Simulation summary

At the TPSS level, Ni6PtPdB4 in Amm2, #38 (remark: doubtful: it includes the strain energy of another functional's geometry) shows a formation enthalpy of -0.22 eV/atom.
According to hybrid DFT (HSE06), a neutral In antisite on the Sc site (In(Sc)) (12-fold site) in Al2InSc5 in I4/mcm, #140 (32-atom cell, from the pure elements) (remark: doubtful: it includes the strain energy of another functional's geometry) has a formation enthalpy of 0.52 eV.
According to PBEsol+D3(BJ), a (101)-oriented ZnMgSr surface in P4/nmm, #129 (7.9 Å film) (remark: doubtful: it includes the strain energy of another functional's geometry) has a surface formation energy of 0.96 J/m^2.
According to HISS, a (100)-oriented In4Cu2Au surface in C2/m, #12 (10.7 Å film) has a work function Φ of 4.28 eV.
At the hybrid DFT (HSE06) level, a substitutional Ta impurity at the vanadium site (Ta(V)) (site 1 of 2) in RuV3 in Cmcm, #63 (16.7% Ta) shows a density of states within about 0.4 eV of the Fermi energy of 0.468 states/eV per atom.
At the SevenNet-0 (machine-learned potential) level, a substitutional F impurity at the O site (F(O)) (4-fold site) in Sc2Ba2O5 in Cm, #8 (1 in 20) (remark: doubtful: the cell, or its vacuum, may be too small for this result) shows a substitution energy E_sub of -0.22 eV.
At the DFT (r2SCAN) level, the (100) surface of Lu2Cu2In in P4/mbm (10.9 Å film) shows a surface formation energy of 1.50 J/m^2.
At the r²SCAN+D3(BJ) level, a neutral H-site vacancy (V(H)) in H3SBr in R3m, #160 (35-atom cell) shows a total magnetic moment per cell of 1 μ_B and a maximum local spin moment of 0.309 μ_B.